formula, system, functional, remark, result
"borosilicate glass (Si₃₀B₈O₇₂ model, Si:B = 15:4)", "one H2O molecule, at one cell's lowest site, centred 2.54 Å from the nearest atom of the undisturbed glass, closest contact H to O 2.02 Å, at rest", r2SCAN+rVV10, the glass is a bond-switching model, harmonic vibrational frequency of the guest's highest mode with the glass atoms frozen 3820 1/cm; 2nd highest harmonic vibrational wavenumber of the guest in the rigid glass 3690 1/cm; 3rd highest harmonic frequency from the guest-only partial Hessian 1590 1/cm; 4th largest harmonic wavenumber of the guest species with the host immobilized 530 1/cm; 5th largest harmonic wavenumber of the guest species with the host immobilized 400 1/cm; 6th largest harmonic wavenumber of the guest species with the host immobilized 280 1/cm
non-crystalline InGaZnO₄, "one Ne atom, at one cell's lowest site, centred 2.53 Å from the nearest atom of the undisturbed glass, closest contact Ne to O 2.62 Å, at rest", r2SCAN+rVV10, a learned potential made the glass, harmonic vibrational frequency of the guest's highest mode with the glass atoms frozen 200 1/cm; 2nd highest harmonic vibrational wavenumber of the guest in the rigid glass 130 1/cm; 3rd highest harmonic frequency from the guest-only partial Hessian 90 1/cm
non-crystalline Ta₃N₅, "one He atom, at one cell's bottleneck, in a ring of 5 Ta and 5 N atoms, centred 1.91 Å from the nearest atom of the undisturbed glass, closest contact He to Ta 2.10 Å, at the transition state", r2SCAN+rVV10, a learned potential made the glass; bonds of the glass change, harmonic vibrational frequency of the guest's highest mode with the glass atoms frozen 710 1/cm; 2nd highest harmonic vibrational wavenumber of the guest in the rigid glass 450 1/cm
regular-density glassy SiO₂ (structure created by bond switching), "one NO molecule, at one cell's lowest site, centred 3.14 Å from the nearest atom of the undisturbed glass, closest contact N to O 3.05 Å, at rest", r2SCAN+rVV10, the glass is a bond-switching model; the search can miss sites where the gas takes an electron or reacts, harmonic vibrational frequency of the guest's highest mode with the glass atoms frozen 1990 1/cm; 2nd highest harmonic vibrational wavenumber of the guest in the rigid glass 130 1/cm; 3rd highest harmonic frequency from the guest-only partial Hessian 90 1/cm; 4th largest harmonic wavenumber of the guest species with the host immobilized 70 1/cm; 5th largest harmonic wavenumber of the guest species with the host immobilized 60 1/cm